[PBEsol against the same structure] tetragonal Al2Tc (I4/mmm), compare: structure: relative energy ΔE_PBEsol referenced to the lower-energy structure reported for the trial = 61 meV/atom